With Stillinger-Weber (force field), we obtain for Zn4CdSSe4 in R3m (uniaxially strained by +1.5% along [0001], zero transverse strain) an energy relative to the unstrained cell of 1.850 meV/atom and a uniaxial stress, positive in tension of 1.733 GPa. Calculations on rhombohedral TiBaO3 (+1.6% equibiaxial strain in (10-10)) with WC yield an energy relative to the unstrained cell of 4.746 meV/atom and a mean in-plane stress, positive in tension of 3.507 GPa. Calculations on CrO3 in Ama2 (+0.8% equibiaxial strain in (010)) with PBE+D3(BJ) yield an energy relative to the unstrained cell of 0.189 meV/atom and a mean in-plane stress, positive in tension of 0.450 GPa. Calculations on Ga2PAs in P-4m2 (-0.5% biaxial strain in the (100) plane) with GFN1-xTB (tight binding) yield an energy relative to the unstrained cell of 0.412 meV/atom and a mean in-plane stress, positive in tension of -0.595 GPa. Calculations on ordered Cs0.75Rb0.25Cl in Cmmm (under biaxial strain of +2% in the (001) plane, other dimensions fixed) with PET-OMat-S (machine-learned potential) yield an energy relative to the unstrained cell of 3.372 meV/atom and a mean in-plane stress, positive in tension of 0.717 GPa. Calculations on galena (PbS) in Fm-3m (+3.6% shear strain between [001] and [110]) with PET-MAD-S 1.6 (machine-learned potential) yield an energy relative to the unstrained cell of 1.715 meV/atom and a shear stress of 0.580 GPa. With GGA-PBE, we obtain for wurtzite AlN in P63mc (-1% uniaxial strain along [11-20]) an energy relative to the unstrained cell of 1.106 meV/atom and a uniaxial stress, positive in tension of -3.271 GPa. Calculations on GaAlN2 in Cm (+1% uniaxial strain along [010], other dimensions held) with MACE-MPA-0+D3(BJ) (machine-learned potential) yield an energy relative to the unstrained cell of 1.169 meV/atom and a uniaxial stress, positive in tension of 3.332 GPa. Calculations on a freestanding sheet of HfSSe (strained +1% along both in-plane axes) with r²SCAN yield an energy relative to the unstrained cell of 2.208 meV/atom and a mean in-plane stress, positive in tension of 0.945 N/m. With PET-OMAD-S (machine-learned potential), we obtain for CuKH3 in I4/mcm (under biaxial strain of +3% in the (001) plane, other dimensions fixed) an energy relative to the unstrained cell of 3.499 meV/atom and a mean in-plane stress, positive in tension of 1.558 GPa. Calculations on a freestanding sheet of Sb2SeTe2 (strained +3.6% along both in-plane axes) with GGA-PBEsol yield an energy relative to the unstrained cell of 18.48 meV/atom and a mean in-plane stress, positive in tension of 2.598 N/m. With MACE-MPA-0 (machine-learned potential), we obtain for NiAg2Hg in C2/m (+0.8% biaxial strain in the (100) plane) an energy relative to the unstrained cell of 0.775 meV/atom and a mean in-plane stress, positive in tension of 0.925 GPa.